Computed values

Hf2N2IBr, sheet | PET-MAD-S 1.6+D3(BJ) (machine-learned potential) | formation energy -1.87 eV per atom